Simulation summary

Q: What does PBEsol give for IrRbS2 [No. 164]?
A: The E_form is -0.7 eV atom⁻¹.

Task: estimate the vdW-DF-cx result for AgCaAsO4 [No. 82] (remark: doubtful: it relaxed to a cell whose proportions differ from the given one's by over 8%).
Answer: E_form -1.5 eV atom⁻¹

Q: What does HSE06 give for Nb3Ru6MnFe2 [Immm]?
A: The E_form is -0.4 eV atom⁻¹.

Task: estimate the r2SCAN result for MgSrAsO4F [No. 15].
Answer: E_form -2.7 eV atom⁻¹

Q: What does PBEsol give for ordered AuAlS1.5Se0.5 [No. 5]?
A: The E_form is -0.6 eV atom⁻¹.

Q: What does mBEEF give for HgAl2Se4 [P-42m]?
A: The E_form is -0.8 eV atom⁻¹.

Q: What does PBEsol give for Cu2Nb [No. 71]?
A: The E_form is 0.1 eV atom⁻¹.

Q: What does r2SCAN give for GaIrV [No. 189]?
A: The E_form is -0.5 eV atom⁻¹.

Task: estimate the PBEsol result for ordered In0.5Al1.5NP [No. 156].
Answer: E_form -0.4 eV atom⁻¹

Task: estimate the PBEsol result for V4SiC2P [No. 187].
Answer: E_form -0.7 eV atom⁻¹

Q: What does SCAN give for ordered In0.5Ga0.5Sb [No. 156]?
A: The E_form is -0.1 eV atom⁻¹.

Task: estimate the r2SCAN result for Ga2CaAs2 [No. 166].
Answer: E_form -0.8 eV atom⁻¹

Task: estimate the optB88-vdW result for Pd4CdSc [No. 216] (remark: doubtful: it includes the strain energy of another functional's geometry).
Answer: E_form -0.6 eV atom⁻¹

Q: What does r2SCAN give for TiTaC2 [No. 187]?
A: The E_form is -0.2 eV atom⁻¹.

Task: estimate the r2SCAN result for TlLiS2 [No. 115].
Answer: E_form -0.8 eV atom⁻¹

Task: estimate the r2SCAN result for YAuSi [P-6m2] (remark: doubtful: it relaxed to a cell whose proportions differ from the given one's by over 8%).
Answer: E_form -0.9 eV atom⁻¹

Q: What does r2SCAN give for CdNa2OTe [No. 123]?
A: The E_form is -1.2 eV atom⁻¹.

Q: What does LDA give for Ca6Te2S3Se [C2] (remark: doubtful: it includes the strain energy of another functional's geometry)?
A: The E_form is -2.0 eV atom⁻¹.

Q: What does BEEF-vdW give for ordered Mg0.25Cd0.25Zn0.5S [No. 8]?
A: The E_form is -1.0 eV atom⁻¹.

Task: estimate the PBEsol result for La3O4At [No. 123].
Answer: E_form -3.2 eV atom⁻¹

Q: What does r²SCAN+rVV10 give for ordered HfGe0.25Sn0.75 [No. 215]?
A: The E_form is 0.6 eV atom⁻¹.

Task: estimate the r²SCAN+D3(BJ) result for Al2SSe2 [No. 44].
Answer: E_form -1.1 eV atom⁻¹

Task: estimate the SevenNet-l3i5 (machine-learned potential) result for ZnYCa [No. 107].
Answer: E_form -0.2 eV atom⁻¹

Q: What does optB88-vdW give for Zr6PdSi2 [P-62m]?
A: The E_form is -0.6 eV atom⁻¹.

Q: What does HSE06 give for SnAlPd [No. 216]?
A: The E_form is -0.6 eV atom⁻¹.

Task: estimate the r²SCAN+rVV10 result for ordered Cd0.5Zn0.5AlInO4 [No. 8].
Answer: E_form -2.2 eV atom⁻¹

Q: What does r2SCAN give for LiFe5 [No. 123]?
A: The E_form is 0.1 eV atom⁻¹.

Q: What does PET-OMAD-S (machine-learned potential) give for ordered Mg2Sn0.25Ge0.75 [No. 221]?
A: The E_form is -0.3 eV atom⁻¹.

Q: What does LDA give for Hg2Zn2STe2Se [Pm] (remark: doubtful: it includes the strain energy of another functional's geometry)?
A: The E_form is -0.3 eV atom⁻¹.

Task: estimate the r2SCAN result for Hf3TaCN3 [Immm].
Answer: E_form -1.6 eV atom⁻¹

Task: estimate the LAK result for TiWTa2C2 [No. 6] (remark: doubtful: it includes the strain energy of another functional's geometry).
Answer: E_form -0.6 eV atom⁻¹

Q: What does SG4 give for ordered MoSb0.5P0.5 [No. 31]?
A: The E_form is -0.3 eV atom⁻¹.